La2SbBi [R-3m], neutral bismuth on the antimony site, 28-atom supercell by DFT-LDA -> electronic density of states near the Fermi level (within about 0.4 eV) 0.194 states/eV per atom
TaNb2N3 [P-6m2], neutral niobium on the tantalum site, 24-atom supercell by r2SCAN meta-GGA -> electronic density of states near the Fermi level (within about 0.4 eV) 0.085 states/eV per atom
YPtGa3 [I-4m2], aluminum-on-gallium substitution (5-fold site), 1 of 15 replaced by DFT-LDA -> electronic density of states near the Fermi level (within about 0.4 eV) 0.386 states/eV per atom
SrPd2As2 [I4/mmm] by GGA-PBE -> electronic density of states near the Fermi level (within about 0.4 eV) 0.435 states/eV per atom
AgCu5Sn2 [Pmm2], gallium-on-tin substitution (site 1 of 2), 25% Ga doping by GGA-PBE -> electronic density of states near the Fermi level (within about 0.4 eV) 0.271 states/eV per atom
La3Pt3In2Ga [Amm2] by DFT-LDA -> electronic density of states near the Fermi level (within about 0.4 eV) 0.650 states/eV per atom
GeSi8C3 [P3m1], phosphorus-on-carbon substitution (site 3 of 3), 1 of 9 replaced by revPBE+D3(BJ) -> electronic density of states near the Fermi level (within about 0.4 eV) 0.198 states/eV per atom
Ru3IrO8 [C2/m], neutral oxygen vacancy (site 3 of 3), 24-atom supercell by PBE+rVV10L -> electronic density of states near the Fermi level (within about 0.4 eV) 0.606 states/eV per atom
SnCSi6 [R3m], antimony-on-tin substitution, 1 of 4 replaced by DFT-LDA -> electronic density of states near the Fermi level (within about 0.4 eV) 0.173 states/eV per atom
Be3Y2As4 [P-6m2] by GGA-PBE (remark: doubtful) -> electronic density of states near the Fermi level (within about 0.4 eV) 0.204 states/eV per atom
Ta2AsP [Imm2], neutral P-on-As antisite, 36-atom cell by GGA-PBEsol -> electronic density of states near the Fermi level (within about 0.4 eV) 0.191 states/eV per atom
GeSi7 [R3] by vdW-DF-C09 -> electronic density of states near the Fermi level (within about 0.4 eV) 0.125 states/eV per atom
MgCo6Si4Ge2 [P3m1] by GGA-PBEsol -> electronic density of states near the Fermi level (within about 0.4 eV) 0.495 states/eV per atom
Au3Ag [C2/m], neutral hydrogen interstitial defect, 36-atom supercell by PBE+D3(BJ) -> electronic density of states near the Fermi level (within about 0.4 eV) 0.262 states/eV per atom
IrCuAl2 [P63mc], gold-on-iridium substitution, 1 of 8 replaced by GGA-PBEsol -> electronic density of states near the Fermi level (within about 0.4 eV) 0.364 states/eV per atom
WMo2 [C2/m], lead-on-molybdenum substitution (next to 4 Mo and 4 W), 4.17% Pb doping by GGA-PBEsol -> electronic density of states near the Fermi level (within about 0.4 eV) 0.549 states/eV per atom